With r2SCAN+rVV10, we obtain for LuAgOSe (P4/nmm) a volume per atom of 17.4 Å³ per atom.